- TaRhCo$_{2}$ (space group P4/mmm): DFT-PBEsol single-crystal elastic constant C13 200.1 GPa, single-crystal elastic constant C33 409.8 GPa, single-crystal elastic constant C44 196.0 GPa
- PbNbAsO$_{6}$ (space group P312): DFT-PBE single-crystal elastic constant C13 53.24 GPa, single-crystal elastic constant C33 103.8 GPa, single-crystal elastic constant C44 34.41 GPa, ν$_{H}$ 0.325, longitudinal wave velocity of the polycrystalline aggregate 4.960 km/s, transverse sound velocity v$_{t}$ of the polycrystalline aggregate 2.527 km/s
- CuZnS$_{2}$ (space group P3m1): DFT-PBEsol single-crystal elastic constant C13 59.21 GPa, single-crystal elastic constant C33 157.8 GPa, single-crystal elastic constant C44 21.77 GPa
- B$_{2}$NP (space group R3m): DFT-PBE single-crystal elastic constant C13 71.27 GPa, single-crystal elastic constant C33 599.7 GPa, single-crystal elastic constant C44 179.6 GPa
- MoSeTe (space group P$\bar{6}$m2): PBE+D3(BJ) single-crystal elastic constant C13 13.81 GPa, single-crystal elastic constant C33 66.94 GPa, single-crystal elastic constant C44 26.62 GPa
- Cu$_{2}$HgBr$_{4}$ (space group I$\bar{4}$2m): DFT-r2SCAN single-crystal elastic constant C13 15.70 GPa, single-crystal elastic constant C33 22.06 GPa, single-crystal elastic constant C44 6.74 GPa, ν$_{H}$ 0.353, longitudinal wave velocity of the polycrystalline aggregate 2.260 km/s, transverse sound velocity v$_{t}$ of the polycrystalline aggregate 1.077 km/s
- ReSSe (space group R3m): optB88-vdW single-crystal elastic constant C13 34.98 GPa, single-crystal elastic constant C33 55.24 GPa, single-crystal elastic constant C44 8.46 GPa, ν$_{H}$ 0.329
- 1T-TiSe$_{2}$: PBE+D3(BJ) single-crystal elastic constant C13 18.30 GPa, single-crystal elastic constant C33 60.99 GPa, single-crystal elastic constant C44 22.47 GPa; vs lab value: C33 = 39 GPa (trigonal, single crystal, inelastic neutron scattering), C44 = 14.3 GPa (trigonal, single crystal, inelastic neutron scattering)
- MgCd2ZnS4 (space group I-4): DFT-PBE single-crystal elastic constant C13 49.69 GPa, single-crystal elastic constant C33 73.87 GPa, single-crystal elastic constant C44 30.10 GPa, ν$_{H}$ 0.338, longitudinal wave velocity of the polycrystalline aggregate 4.708 km/s, transverse sound velocity v$_{t}$ of the polycrystalline aggregate 2.330 km/s
- Al$_{3}$As$_{2}$Sb (space group P3m1): DFT-PBEsol single-crystal elastic constant C13 34.37 GPa, single-crystal elastic constant C33 127.1 GPa, single-crystal elastic constant C44 30.64 GPa, ν$_{H}$ 0.269, estimated Vickers hardness (empirical correlation) 5.288 GPa, longitudinal wave velocity of the polycrystalline aggregate 5.316 km/s
- Al4Bi2AsSb (space group P-42m): DFT (LDA) single-crystal elastic constant C13 40.29 GPa, single-crystal elastic constant C33 84.51 GPa, single-crystal elastic constant C44 39.52 GPa, ν$_{H}$ 0.261, longitudinal wave velocity of the polycrystalline aggregate 4.244 km/s, transverse sound velocity v$_{t}$ of the polycrystalline aggregate 2.414 km/s
- ZrSSe (space group P3m1): r2SCAN+D3(BJ) single-crystal elastic constant C13 8.81 GPa, single-crystal elastic constant C33 38.35 GPa, single-crystal elastic constant C44 10.49 GPa, ν$_{H}$ 0.222
- TiSiC$_{2}$ (space group P3m1): DFT-PBEsol single-crystal elastic constant C13 135.9 GPa, single-crystal elastic constant C33 192.2 GPa, single-crystal elastic constant C44 70.82 GPa
- Cd2AsI (space group R-3m): DFT (LDA) single-crystal elastic constant C13 37.89 GPa, single-crystal elastic constant C33 79.07 GPa, single-crystal elastic constant C44 16.70 GPa, ν$_{H}$ 0.339, longitudinal wave velocity of the polycrystalline aggregate 3.364 km/s, transverse sound velocity v$_{t}$ of the polycrystalline aggregate 1.660 km/s
- GaScInN3 (space group P3m1): DFT-PBE single-crystal elastic constant C13 86.48 GPa, single-crystal elastic constant C33 372.4 GPa, single-crystal elastic constant C44 83.69 GPa, ν$_{H}$ 0.287, longitudinal wave velocity of the polycrystalline aggregate 6.837 km/s, transverse sound velocity v$_{t}$ of the polycrystalline aggregate 3.737 km/s
- TaCu (space group P4/mmm): DFT-PBE single-crystal elastic constant C13 138.1 GPa, single-crystal elastic constant C33 239.3 GPa, single-crystal elastic constant C44 101.2 GPa, ν$_{H}$ 0.357, longitudinal wave velocity of the polycrystalline aggregate 4.332 km/s, transverse sound velocity v$_{t}$ of the polycrystalline aggregate 2.041 km/s